[B2GP-PLYP-D3(BJ)//ωB97X-D3(BJ)] gaseous SiMe(NMe2)2, name: bis(dimethylamido)(methyl)silicon (remark: not checked against measurements): IP_vert = 6.30 eV, adiabatic ionization energy = 5.04 eV, vertical electron affinity EA_v = 0.10 eV, AEA = 0.84 eV, anion VDE = 1.47 eV
[r2SCAN + T-matrix and Boltzmann transport] wurtzite AlN [P6_3mc, #186], Ni in an interstitial position, neutral, 1e20 defects/cm³, 300 K, relaxation-time approximation (remark: this method missed its lab check): phonon frequency at 50% thermal conductivity accumulation = 3.4 THz, phonon mean-free-path threshold below which 50% of heat conduction occurs = 240 nm
[hybrid DFT (HSE06)] HfZrO4 [Pc], N on O's site, an ordered alloy, in its lowest form at each charge (remark: the supercell may bias an open shell's anisotropy; not checked against measurements): dE_f/dε_∥ ((001) biaxial strain, tension positive, charge state +2, EF = E_VBM) = -90 meV/%, strain derivative of the defect formation energy under uniaxial tension along [100], charge state +2, Fermi level at the VBM = -26 meV/%
[DFT (r2SCAN)] amorphous In-Ga-Zn oxide (In:Ga:Zn = 5:1:6), Zn atom (bonded to 4 O; 3.86 Å from the defect) at an O vacancy (charge +2; the missing O was bonded to 3 In and 1 Zn; nearest metals In at 2.4 Å, In at 2.5 Å, Zn at 2.7 Å, In at 2.9 Å and Zn at 3.1 Å) (remark: not checked against measurements; a learned potential made the glass; without the cell's charged background, about 0.2 eV higher per unit of positive charge; with the core hole its sign may differ): initial-state Zn 1s binding energy relative to the average for zinc in the defect-free film = 0.16 eV, initial-state Zn 1s core-level binding energy shift relative to the same atom in the defect-free structure = 0.11 eV
[LAK ΔSCF on r2SCAN geometries] a-InGaZnO4 (low density, 4.75 g/cc), O atom (neighbours Zn at 1.98 Å (which has 4 O), In at 2.10 Å (4 O), Zn at 2.11 Å (4 O), In at 2.17 Å (5 O); 2.49 Å from the defect) at an O vacancy (charge +2; the missing O was bonded to 1 In, 1 Ga and 1 Zn; nearest metals Ga at 2.1 Å, In at 2.5 Å, Zn at 2.5 Å, In at 3.3 Å and Ga at 3.4 Å) (remark: not checked against measurements; a learned potential made the glass; without the cell's charged background, about 0.2 eV higher per unit of positive charge): ΔEB(O 1s) with respect to the pristine-film O average = 0.52 eV
[r2SCAN-D4//ωB97X-D3(BJ)] cleavage of the BF(NH3)–F bond in gas-phase BF2(NH3) (remark: not checked against measurements; a ligand is only loosely held, with no true bond): 0 K bond dissociation energy = 5.98 eV
[r2SCAN on r2SCAN+rVV10 geometries] clean (100) surface of MgO, C atom (bonded to 3 H and N; one of 4 alike) of intact adsorbed Zr(NEtMe)4, coverage 0.71 per nm²: C Bader charge (ground state) = 0.30 e, Bader charge of C with the core hole (hole charge included) = -0.80 e, increase in the adsorbate's Bader electron population with the core hole (an overestimate of the charge transfer) = 0.13, range of initial-state C 1s core-level shifts among like atoms (max − min) = 0.56 eV
[DFT (r2SCAN)] amorphous indium-zinc oxide (1:5 In:Zn), O atom (bonded to 5 Zn; 3.92 Å from the defect) at an O vacancy holding one H (charge -1; as H on metal; the missing O was bonded to 4 Zn; nearest metals Zn at 1.8 Å, Zn at 1.9 Å, Zn at 2.1 Å, Zn at 2.7 Å and Zn at 3.1 Å) (remark: not checked against measurements; a learned potential made the glass; it may ionize in a larger cell; metals trap two of the electrons, and in HSE06 such forms are almost never as stable as charge +1; without the cell's charged background, about 0.2 eV higher per unit of positive charge; with the core hole its sign may differ): initial-state O 1s binding energy relative to the average for oxygen in the defect-free film = -0.10 eV, initial-state O 1s core-level binding energy shift relative to the same atom in the defect-free structure = -0.19 eV
[optB88-vdW//r2SCAN+rVV10] bare (111) face of copper, reaction Ru(EtCp)2 → C14H17Ru* + H* (by C-H scission; Ru(EtCp)2 = bis(ethylcyclopentadienyl)ruthenium) at a full inhibitor layer of 2,2,6,6-tetramethyl-3,5-heptanedione (enol) (bound by Hthd → C11H19O2* + ½ H2; 1.3 per nm²), 1.48 nm² cell (remark: not checked against measurements; the inhibitors move aside, over an unknown barrier): ΔE‡ relative to the separated reactants = 0.73 eV, activation energy from the adsorbed state = 1.77 eV, shift of the transition-state energy by the inhibitor, inhibited less uninhibited surface, each at its best site = 0.56 eV, energy of the adsorbed products relative to the separated reactants = 0.01 eV
[r2SCAN+rVV10//rev-vdW-DF2] H2 adsorbed on Mo(110) precovered with 1.1 PhEt per nm², 1.75 nm² cell, PhEt: ethylbenzene (remark: the same calculation in rev-vdW-DF2 missed its lab check on clean surfaces; it may split as it lands; the clean surface's cell may differ in width): ΔΔE_ads vs. clean surface (positive = weaker binding) = 0.02 eV
[PBEsol on HSE06 geometries] amorphous Al2O3/amorphous InGaZn4O7 heterostructure, C on O's site with added H (charge 0; spin moment 1 μB; 1.4 Å into the amorphous InGaZn4O7 from the interface; nearest its centre are C at 1.5 Å, H at 1.5 Å and O at 1.7 Å) in a stack (remark: atoms' shifts narrowly missed their lab check; one small model of the interface; includes a wider rearrangement of the stack; a lower structure may be missing): initial-state contribution to the defect-induced O 1s binding-energy shift of an atom 3.4 Å from the defect's center = -0.03 eV, initial-state contribution to the defect-induced O 1s binding-energy shift of an atom 4.0 Å from the defect's center = -0.80 eV, initial-state contribution to the defect-induced Zn 2p binding-energy shift of an atom 4.1 Å from the defect's center = 0.18 eV, initial-state contribution to the defect-induced O 1s binding-energy shift of an atom 4.3 Å from the defect's center = 0.38 eV, initial-state contribution to the defect-induced O 1s binding-energy shift of an atom 4.4 Å from the defect's center = 0.43 eV
[PBE0-D3(BJ)/SMD//B3LYP-D4] H3O⁺-assisted cleavage of the Si–N bond of Si(NH2)(OH)2-N(SiH3)2 (a Si3N4 model cluster) by HF in water, 3 further explicit waters, etchant at 1 mol/L, its parts already together, associative path (remark: this method missed its lab check): Gibbs energy ΔG of the post-reactive complex relative to the reactants at infinite separation (25 °C) = -75.2 kJ/mol
[r2SCAN+rVV10] SiH4 adsorbed on Si(111), with one F on each top Si atom, coverage 0.87 per nm², intact (remark: not checked against measurements; an idealized termination): adsorbate binding energy Eb (more negative = stronger binding) = -0.13 eV
[scalar-relativistic r2SCAN] pair of neutral Zn and Au atoms in vacuum, lowest electronic state found: HOMO energy at 1.4 Å = -4.29 eV, HOMO energy at 1.5 Å = -4.42 eV, HOMO energy at 1.6 Å = -4.53 eV, HOMO energy at 1.8 Å = -4.75 eV, HOMO energy at 2 Å = -4.93 eV, HOMO energy at 2.2 Å = -5.09 eV
[B2GP-PLYP-D3(BJ)//ωB97X-D3(BJ)] gaseous Ni(C2Me2)(CO)2, name: (2-butyne)dicarbonylnickel (remark: not checked against measurements; more diffuse functions might bind the anion more; the ion is at best metastable): AEA = -0.26 eV, anion VDE = -0.18 eV
[PBE0-D3(BJ)] gas-phase reaction Y(EtCp)3 + HF → Y(EtCp)2F + EtCpH: magnitude of the imaginary frequency at the transition state = 202 cm^-1, internuclear distance of the partially broken F-H bond in the activated complex = 1.083 angstrom, internuclear distance of the partially broken Y-C bond in the activated complex = 3.626 angstrom, TS C-H bond distance (bond being made) = 1.519 angstrom, TS Y-F bond distance (bond being made) = 2.264 angstrom
[RPBE ΔSCF on r2SCAN+rVV10 geometries] gaseous phenol, C atom (bonded to H and 2 C; the 2nd highest in binding energy of 3 such; one of 2 alike), isolated molecule: vacuum-referenced C 1s core-level binding energy calibrated against one experimental peak = 290.02 eV, C 1s core-level shift with respect to C bound to 4 H atoms in gaseous CH4 = -0.82 eV
[PBE0-D3(BJ)//ωB97X-D3(BJ)] the gas-phase dissociative ionization e⁻ + TiCp(OMe) → TiCp⁺ + OCH3 + 2 e⁻ (remark: not checked against measurements): thermochemical reaction threshold ΔE(0 K) = 10.33 eV
[hybrid DFT (HSE06)] β-N4Si3, C replacing Si, charge -3, spin 1/2, about C1 symmetry, nucleus: N with 3 Si at 1.66 to 1.89 Å, 2.51 Å from the atom with the most spin (remark: this charge is never the stable one): principal component of A(¹⁴N) with the smallest absolute value = 6.12 MHz, intermediate-magnitude principal value of the ¹⁴N hyperfine tensor = 6.32 MHz, A(¹⁴N) principal value (largest in magnitude) = 12.3 MHz, core-polarization contribution to the ¹⁴N isotropic hyperfine coupling constant = -1.58 MHz
[rev-vdW-DF2] CHCCHC adsorbed on the Ru(10-11) surface (remark: this method missed its lab check): ΔE_form (ref. CH4(g) and H2(g)) = 3.28 eV
[ωB97M-V//ωB97X-D3(BJ)] reaction TiCl4(CO)⁺(g) → TiCl4⁺(g) + CO(g) (remark: not checked against measurements): ΔE_diss(0 K) = 0.83 eV
[DFT (PBEsol)] Hf0.5Zr0.5O2 (polar orthorhombic Pca2₁) doped with Fe on 12.5% of the cation sublattice and charge-balanced by vacancies on 3.12% of O sites, stress-free, one quasi-random Hf14Zr14Fe4O62 cell (remark: not checked against measurements): a-axis lattice constant = 5.239 angstrom, unit-cell dimension along the b axis = 5.016 angstrom, unit-cell edge c = 5.057 angstrom
[DFT (LDA)] perovskite-type CaTiO3 in which lanthanum replaces 3 of the calcium atoms and aluminum replaces 3 of the titanium atoms in 8 formula units, one quasi-random cell, stress-free, space group P1, pseudocubic axes a ≤ b ≤ c (remark: not checked against measurements; the perovskite cell's tilts and polarity may come from its cation order; the cell is polar, so this may be a frozen ferroelectric's response; includes local shifts around the defects): ionic polarization P_ion (nominal charges) = 4.0 μC/cm²
[harmonic transition-state theory on RPBE//rev-vdW-DF2] the reaction Al(CH3CH(CH3)O)* → Al* + CH3CH(CH3)O* on Al-terminated γ-TiAl(110) (remark: the saddle has no imaginary mode on a rigid slab): log10 kf(200 °C) in s⁻¹ = 0.1, log10 kf(300 °C) in s⁻¹ = 2.2, log10 kf(400 °C) in s⁻¹ = 3.6, log10 kb (s⁻¹ per site, unit coverages) at 300 °C = 8.4
[rev-vdW-DF2] tBuOH adsorbed on bare CoSi2(111), ending in a Si-Co-Si trilayer, coverage 0.91 per nm², intact (remark: not checked against measurements): adsorbate binding energy Eb (more negative = stronger binding) = -0.77 eV
[DFT (r2SCAN)] amorphous In-Zn oxide (In:Zn = 1:1), In atom (bonded to 5 O; 3.80 Å from the defect) at an O vacancy (charge 0; the missing O was bonded to 1 In and 3 Zn; nearest metals In at 1.5 Å, Zn at 1.7 Å, Zn at 2.4 Å, Zn at 2.4 Å and In at 3.4 Å) (remark: such values missed their lab check, which had only other elements; a learned potential made the glass): ¹¹⁵In quadrupole coupling C_Q (eQV_zz/h) = -138 MHz, ηQ = 0.30
[ωB97M-V/SMD//B3LYP-D4] the aqueous cleavage of the Si-H bond of Si(GeH3)(OH)2-H (a cluster model of SiGe) by HF, 3 further explicit waters, etchant at 1 mol/L, associative path (remark: this method missed its lab check; the change with temperature is unreliable): ΔG‡(80 °C, largest rise from reactants or any earlier minimum) = 79.0 kJ/mol, common logarithm of the transition-state theory (TST) rate per bond per second in 1 molar etchant at 80 °C = 1.2
[r2SCAN+rVV10] α-cristobalite SiO2(101) with 4.9 single silanols per nm², etch step (*O)3SiCl + HF(g) + H2O(g) → (*O)2SiClF + *OH + H2O(g) (HF breaking the Si-O back bond, with H2O as the proton's relay), 1.63 nm² cell (remark: not checked against measurements; a better way to the gas may need less): desorption energy E_des of the volatile product = 0.53 eV
[DFT (r2SCAN)] amorphous In-Ga-Zn oxide (In:Ga:Zn = 3:1:2), O atom (bonded to 2 In and 1 Ga; 3.03 Å from the defect) at an O vacancy holding one H (charge +1; as H on metal; the missing O was bonded to 2 In and 1 Ga; nearest metals Ga at 1.8 Å, In at 2.2 Å, In at 2.4 Å, Ga at 3.4 Å and Zn at 3.5 Å) (remark: not checked against measurements; a learned potential made the glass; without the cell's charged background, about 0.2 eV higher per unit of positive charge; with the core hole its sign may differ): initial-state O 1s binding energy relative to the average for oxygen in the defect-free film = -0.31 eV, initial-state O 1s core-level binding energy shift relative to the same atom in the defect-free structure = 0.13 eV
[PBEsol ΔSCF on r2SCAN geometries] zinc-blende BN, interstitial N, charge -1, atom: B with 4 N at 1.39 to 1.63 Å, 1.4 Å from the defect (remark: such values missed their lab check, which had only other elements): binding-energy shift of the B 1s photoemission peak from its position in the defect-free material = -1.70 eV
[r2SCAN-D4/SMD//B3LYP-D4] oxidation by aqueous Cl2 of the Si–Si bond in silicon modeled as a Si(SiH3)2(OH)–SiH3 cluster, 3 further explicit waters, etchant at 1 mol/L, one-step oxidation (remark: this method missed its lab check; the change with temperature is unreliable): common logarithm of the transition-state theory (TST) rate per bond per second in 1 molar etchant at 80 °C = 5.5
[HSE06-D3(BJ)//r2SCAN+rVV10] GaAs(001)-β2(2×4), clean, reaction H2O(g) → OH* + H* (dissociative adsorption) at the two atoms of one dimer (bare As and bare As), the dimer is a top one, 2.55 nm² cell (remark: not checked against measurements): reactant adsorption energy (negative if bound) = -0.83 eV, energy of the product relative to the separated reactants = 1.20 eV